{"compound": "non-crystalline In–Ga–Zn oxide with [In]:[Ga]:[Zn] = 4:2:3", "system": "Ga atom (bonded to 4 O at 1.81 to 1.87 Å) (the lower in coupling of 2 such), defect-free, quenched sample 1", "method": "LAK on r2SCAN geometries", "remark": "such values missed their lab check; a learned potential made the glass; the sign means little, as η is near 1", "⁷¹Ga quadrupole coupling constant (C_Q) [MHz]": -12.7}
{"compound": "Mg–Ir pair (neutral atoms, isolated)", "system": "lowest electronic state found, relative to the separate atoms", "method": "scalar-relativistic PBE0", "remark": "not checked against measurements; lacks spin-orbit coupling, which matters here", "interatomic potential energy U(r) at r = 1.5 Å [eV]": 11.45, "interatomic potential energy U(r) at r = 1.6 Å [eV]": 7.126, "interatomic potential energy U(r) at r = 1.8 Å [eV]": 1.878, "interatomic potential energy U(r) at r = 2 Å [eV]": -0.329, "interatomic potential energy U(r) at r = 2.2 Å [eV]": -1.102}
{"compound": "amorphous GaZnO_x (Ga/Zn = 2/1)", "system": "O atom (bonded to 3 Ga; 3.27 Å from the defect) at an O vacancy holding one H (charge -1; as H on metal; the missing O was bonded to 2 Ga and 1 Zn; nearest metals Ga at 1.4 Å, Zn at 1.5 Å, Ga at 2.1 Å, Zn at 3.1 Å and Ga at 3.3 Å)", "method": "r²SCAN", "remark": "not checked against measurements; a learned potential made the glass; metals trap two of the electrons, and in HSE06 such forms are almost never as stable as charge +1; without the cell's charged background, about 0.2 eV higher per unit of positive charge; with the core hole its sign may differ", "initial-state O 1s core-level binding energy shift relative to the O average in the defect-free film [eV]": 0.73, "initial-state O 1s core-level binding energy shift relative to the same atom in the defect-free structure [eV]": -0.17}
{"compound": "a shorted capacitor of tetragonal (P4mm) PbTiO3 (001) between TiN(001) electrodes", "system": "17 cation planes thick, ending in PbO, rock-salt TiN strained to fit the film, abrupt single-domain model", "method": "PBEsol with a finer k-mesh on r2SCAN+rVV10 geometries", "remark": "the same calculation in HSE06 missed its lab check; the electrode is strained by up to 8.1%; carriers spilled into the film in r2SCAN+rVV10, so barriers and fields reflect a pinned band edge, not the interface", "EC − EF at the interface that the polarisation points away from [eV]": -0.07, "Φn (P pointing toward the interface) [eV]": -0.01, "Schottky barrier for holes ΦBp (P away from the contact) [eV]": 1.77, "hole barrier height for polarization directed toward the interface [eV]": 1.70}
{"compound": "Ag_2 on clean TiN(100)", "system": "lowest form found, unreacted with the surface", "method": "r2SCAN+rVV10", "remark": "this method missed its lab check", "Eb/n relative to isolated adatoms (positive = attractive) [eV]": 0.20, "energy required to detach a single atom from the cluster onto the bare surface as an isolated adatom [eV]": 0.39, "E_form per atom (vs. bulk metal) [eV]": 1.40, "average energy per atom needed to remove all atoms of the cluster from the surface to vacuum as free atoms [eV]": 1.77}
{"compound": "free-standing HfO2 slab (parent phase: polar orthorhombic Pca21, orientation: (001), cation layers: 6)", "system": "polar axis c, 1×2 cell, with 2 × (OH⁻ added on the positive face and H⁺ added on the negative face), doped with 1 Ti for Hf per 52 Å² cell, dopants in the outermost cation layer at the polarization's negative face", "method": "r2SCAN on r2SCAN+rVV10 geometries", "remark": "the same calculation in r2SCAN+rVV10 missed its lab check", "E_seg (vs. middle of the film, negative = favorable) [eV per Ti]": -0.630}
{"compound": "dicobalt hexacarbonyl tert-butylacetylene adsorbed on amorphous HfO2 with 6.7 OH per nm²", "system": "coverage 0.42 per nm², intact", "method": "HSE06-D3//r2SCAN+rVV10", "remark": "not checked against measurements; one small patch, and a learned potential made the glass", "adsorbate binding energy Eb (more negative = stronger binding) [eV]": -1.40}
{"compound": "He–Sn pair (neutral atoms, isolated)", "system": "lowest electronic state found, relative to the separate atoms", "method": "scalar-relativistic Hartree-Fock", "remark": "not checked against measurements", "interatomic potential energy U(r) at r = 0.1 Å [eV]": 6730.1, "interatomic potential energy U(r) at r = 0.125 Å [eV]": 4645.9, "interatomic potential energy U(r) at r = 0.15 Å [eV]": 3384.2, "interatomic potential energy U(r) at r = 0.2 Å [eV]": 2015.3, "interatomic potential energy U(r) at r = 0.25 Å [eV]": 1307.8, "interatomic potential energy U(r) at r = 0.3 Å [eV]": 878.9}
{"compound": "gaseous MoCpMe2", "system": "name: (cyclopentadienyl)dimethylmolybdenum", "method": "B2GP-PLYP-D3(BJ)//ωB97X-D3(BJ)", "remark": "a ground state's spin is unsure", "electronic energy of the doublet relative to the quartet [eV]": 0.16}
{"compound": "alpha-quartz SiO2", "system": "Pb_Si, net spin 1 μB at charge -1 and 0 μB at charge -2", "method": "r²SCAN", "remark": "other motions may carry the capture; one vibration describes it poorly; such barriers missed their lab check, and real ones can be far lower", "Marcus barrier for electron capture in charge state -1 [eV]": 0.09}
{"compound": "Sr-doped monoclinic HfO2 (P21/c) with Sr on 6.25% of cation sites and charge-compensating vacancies on 3.12% of O sites", "system": "stress-free, one quasi-random Hf30Sr2O62 cell", "method": "r2SCAN+rVV10", "remark": "not checked against measurements", "total energy relative to the ferroelectric orthorhombic phase (Pca21) [meV per formula unit]": -4.5}
{"compound": "exchange reaction TiF4(g) + SiH2Cl2(g) → TiHF3(g) + SiHCl2F(g)", "method": "PBE0-D3(BJ)//ωB97X-D3(BJ)", "remark": "not checked against measurements", "enthalpy of activation at 298 K (singlet pathway, from separated reactants) [kJ/mol]": 90.2}
{"compound": "CaF2", "space_group": "Fm-3m", "system": "Hf on Ca's site", "method": "HSE06", "emission linewidth at room temperature for hole capture by the +1 charge state [eV]": 0.80}
{"compound": "MgO", "space_group": "Fm-3m, #225", "system": "nearest-neighbor Vac_O–Vac_Mg pair, charge +1, spin 1/2, about C4v symmetry, nucleus: O with 5 Mg at 2.14 to 2.24 Å, with the most spin", "method": "HSE06", "Np↑ − Np↓ in the atom's PAW sphere [electrons]": 0.634}
{"compound": "Co at the Σ7 (321)[-111] symmetric tilt grain boundary in fcc Rh", "system": "substituting for Rh, 1.23 solute atoms per nm²", "method": "r²SCAN", "minimum Co-Rh distance [Å]": 2.41, "cobalt solute charge by Bader partitioning [e]": 0.41, "GB expansion along the plane normal, referenced to the clean GB [Å]": -0.04, "Co solute magnetic moment [Bohr magnetons]": 2.11}
{"compound": "gas-phase reaction GeMe2(OH)2 → GeMe(OH)2 + Me", "method": "ωB97M(2)//PBE0-D3(BJ)", "bond dissociation energy at 298 K (as an enthalpy) [kJ/mol]": 343.1}
{"compound": "O dangling bond (backed by two Al) with F in place of the O near the interface of amorphous Al2O3 on monolayer MoS2", "system": "2.0 Å into the amorphous Al2O3 from interface 2", "method": "HISS", "remark": "one site in one model; not checked against measurements", "passivation reaction energy (negative if exothermic) exchanging atoms with F2 molecules and O2 molecules (Fermi level at mid-gap of monolayer MoS2) [eV]": -3.07}
{"compound": "Si(111), with one H on each top Si atom", "system": "etch step (*Si)3Si• + FNO(g) → (*Si)3SiF + NO(g) (the dangling bond taking F from FNO), 1.15 nm² cell", "method": "rev-vdW-DF2//r2SCAN+rVV10", "remark": "not checked against measurements; other bonds change too", "net energy change from isolated reactants to isolated products [eV]": -2.60, "final-state energy relative to the separated reactants (products still adsorbed) [eV]": -3.21, "desorption energy E_des of the volatile product [eV]": 0.60}
{"compound": "anion dissociation (GeH(OH)⁻ → Ge(OH)⁻ + H, gas phase)", "method": "ωB97M-V//ωB97X-D3(BJ)", "remark": "not checked against measurements", "dissociation energy D_0 [eV]": 2.83}
{"compound": "low-density a-InGaZnO4 (ρ = 4.75 g/cm³)", "system": "Ga atom (bonded to 4 O; 3.75 Å from the defect) at interstitial H (charge +1; as a hydroxyl; nearest metals Zn at 2.4 Å, In at 2.5 Å, Zn at 2.6 Å, Ga at 3.3 Å and Ga at 3.7 Å)", "method": "HSE06 on r2SCAN geometries", "remark": "such values missed their lab check; a learned potential made the glass", "⁷¹Ga quadrupole coupling constant (C_Q) [MHz]": 13.7}
{"compound": "gas-phase reaction HfI4 + Si(OH)(OSiH3)3 → Hf(OH)I3 + SiI(OSiH3)3", "system": "second reactant: a molecular model of a lone silanol; surface modeled: silica", "method": "ωB97X-D3(BJ)", "reaction entropy change ΔS at 298 K and a pressure of 1 bar [J/(mol K)]": 12.3, "vibrational zero-point term in ΔrH [kJ/mol]": -3.4}
{"compound": "Mo(CO)6 adsorbed on amorphous Si3N4 with 4.3 NH2 and 4.3 NH per nm²", "system": "coverage 0.86 per nm², reacted: MoC6H2NO6 (with NH2 from the surface, on Si)", "method": "r2SCAN+rVV10", "remark": "not checked against measurements; one small patch, and a learned potential made the glass; the surface is metastable, as it has a lower form; other products may be lower", "adsorption energy with surface reaction, referenced to the gas-phase molecule (exothermic negative) [eV]": -0.61}
{"compound": "gas-phase reaction GaH3(PMe3) → GaH3 + PMe3", "method": "a collision-limit estimate on ωB97M-V//PBE0-D3(BJ)", "remark": "not checked against measurements", "upper bound on log10(k∞/s⁻¹) at 200 °C": 6.7, "upper bound on log10(k∞/s⁻¹) at 300 °C": 8.5, "upper bound on log10(k∞/s⁻¹) at 400 °C": 9.7}
{"compound": "VSi2", "space_group": "P6222, #180", "system": "Ge_V", "method": "LAK + defect scattering theory", "remark": "not checked against measurements; only the initial slope, as a whole at.% may add far less", "orientationally averaged specific residual resistivity (dilute limit) [μΩ cm per at.%]": 75.9}
{"compound": "Zr(NEtMe)4 adsorbed on bare bixbyite In2O3(111)", "system": "coverage 0.56 per nm², intact", "method": "rev-vdW-DF2//r2SCAN+rVV10", "remark": "not checked against measurements", "adsorbate binding energy Eb (more negative = stronger binding) [eV]": -2.55}
{"compound": "aqueous cleavage of the Si-Sb bond of SiH2(OH)-SbH2 (a cluster model of antimony-doped silicon) by F⁻", "system": "3 further explicit waters, etchant at 1 mol/L, associative path", "method": "ωB97M-V/C-PCM//B3LYP-D4", "remark": "this method missed its lab check", "free energy of activation ΔG_act (25 °C, max. rise from reactants or any prior minimum) [kJ/mol]": 36.2, "decadic logarithm of the Eyring–Polanyi rate per bond in s⁻¹ at 25 °C with etchant at 1 mol dm⁻³": 6.4}
{"compound": "non-crystalline In–Ga–Zn oxide with [In]:[Ga]:[Zn] = 3:1:2", "system": "In atom (with a share of the trapped electrons; neighbours O at 2.05, 2.10 and 2.15 Å; nearest metal In at 2.81 Å; 3.07 Å from the defect) at interstitial H (charge -1; as a hydroxyl; nearest metals In at 2.6 Å, In at 2.6 Å, Ga at 2.7 Å, Zn at 2.8 Å and In at 3.1 Å)", "method": "r²SCAN", "remark": "not checked against measurements; a learned potential made the glass; it may ionize in a larger cell; metals trap two of the electrons, and in HSE06 such forms are almost never as stable as charge +1; without the cell's charged background, about 0.2 eV higher per unit of positive charge; with the core hole its sign may differ", "initial-state In 1s core-level binding energy shift relative to the In average in the defect-free film [eV]": 0.15, "initial-state In 1s core-level binding energy shift relative to the same atom in the defect-free structure [eV]": 0.38}
{"compound": "single Co adatom on a free-standing pristine 1H-TaS2 monolayer", "system": "at the transition state for passing through", "method": "rev-vdW-DF2", "structural deformation energy of the sheet [eV]": 3.01}
{"compound": "P63mc ZnO containing 1.2×10²¹ cm⁻³ of Hf_Zn substitutional defects (2.78% of Zn sites)", "system": "periodic array of neutral dopants, at the undoped r2SCAN lattice, no spin-orbit coupling", "method": "HSE06 on r2SCAN geometries", "remark": "not checked against measurements", "electron–dopant scattering potential (rms matrix element × cell volume) for states 0.60 Å⁻¹ apart and 1.05 eV from the band edge [eV Å³]": 40}
{"compound": "the gas-phase reaction Sc(tfac)3 → Sc(tfac)2 + tfac", "system": "tfac: trifluoroacetylacetonato", "method": "ωB97M-V//PBE0-D3(BJ)", "remark": "not checked against measurements; the functionals disagree widely", "bond dissociation energy at 298 K (as an enthalpy) [kJ/mol]": 486.4, "free energy change ΔG for the reaction at 298 K, 1 bar [kJ/mol]": 426, "free energy change ΔG for the reaction at 500 K, 1 bar [kJ/mol]": 380, "free energy change ΔG for the reaction at 700 K, 1 bar [kJ/mol]": 334}
{"compound": "Mo3Al", "space_group": "Pm-3n, #223", "system": "0.2 at.% excess Mo", "method": "PBEsol + transition-state theory with r2SCAN vibrations", "remark": "the same calculation in r2SCAN missed its lab check on diffusion in compounds; a lower path may exist", "diffusion activation energy Q of Al for net transport, not tracer diffusion, at 300 °C [eV]": 5.94, "log₁₀(D / cm² s⁻¹) for net Al transport at 100 °C (non-tracer)": -81.6, "log₁₀(D / cm² s⁻¹) for net Al transport at 300 °C (non-tracer)": -53.8, "log₁₀(D / cm² s⁻¹) for net Al transport at 400 °C (non-tracer)": -46.0}
{"compound": "gaseous trichloro(propyl)silane (Si(nPr)Cl3)", "system": "Si atom (bonded to C and 3 Cl), isolated molecule", "method": "r2SCAN on r2SCAN+rVV10 geometries", "ground-state partial charge on Si from Bader analysis [e]": 2.85, "Bader charge on core-ionised Si, counting the hole's positive charge [e]": 2.11}